{"compound": "Sc at the symmetric (10-11)[1-210] tilt GB in Ru (hcp)", "system": "boundary loaded with 1.52 solute atoms per nm²", "method": "RPBE", "remark": "the same calculation in r2SCAN missed its lab check", "segregation energy from its most stable site in bulk Ru (negative if bound) (most stable site) [eV]": -0.46}